orthorhombic Ta3N5, Ar in an interstitial position by DD-RSH-CAM → nearest-neighbour Ar–N distance, charge state 0 2.63 Å